MnPt2Ga (Fm-3m): calculated and measured properties

Lattice constant a
- calculated, GGA-PBEsol: 6.134 Å
- calculated, r²SCAN: 6.189 Å
- experiment: 6.16 Å (L21, 298 K)